Calculated properties

diffusion of F_i along the (011) twin interface in TiSi₂ (Strukturbericht C54), axes labelled shortest to longest as a, b, c | RPBE (remark: not checked against measurements; some host atoms leave their sites in the lowest form) | lowest-direction migration energy relative to bulk 0.83 eV | migration barrier in the easiest direction minus the bulk's, plus the segregation energy -0.27 eV
diffusion of the interstitial Cu along the (112̄2) twin boundary in WC-type TaN | RPBE (remark: not checked against measurements; a path might leave an antisite behind) | lowest-direction migration energy relative to bulk -3.33 eV | migration barrier in the easiest direction minus the bulk's, plus the segregation energy -10.59 eV
diffusion of the interstitial C along the coincidence interface of Si-terminated CoSi2(111) with N-terminated WC-type TaN(0001), 7:12 coincidence cell, rotation angle 10.9°, TaN strained by -2.2% and -2.2% | GGA-PBEsol (remark: the same calculation in r2SCAN missed its lab check; an idealized interface; the defect's lowest form includes an antisite, and might come apart; some host atoms leave their sites in the lowest form; a lower structure may exist; the clean interface may be only metastable) | lowest-direction migration energy relative to bulk 1.45 eV | migration barrier in the easiest direction minus the bulk's, plus the segregation energy -0.81 eV
diffusion of the interstitial B along the Σ11 (113)[1-10] symmetric tilt grain boundary in fluorite CoSi2 | RPBE (remark: not checked against measurements; a path might leave an antisite behind; the defect's lowest form includes an antisite, and might come apart; some host atoms leave their sites in the lowest form) | lowest-direction migration energy relative to bulk -0.71 eV | migration barrier in the easiest direction minus the bulk's, plus the segregation energy -0.86 eV